Formula & Space group & Functional & Result \\
\hline
Be2YN2Cl & P-6m2 & PBEsol & CBM effective mass 1.04 m_0 \\
MnFe2Sn & P4/mmm & LDA & mean density of states in a window of roughly ±0.4 eV centred on E$_{F}$ 1.084 states/eV per atom; spin polarisation near the Fermi level -5.25 %; largest atomic spin magnetic moment 2.678 μB \\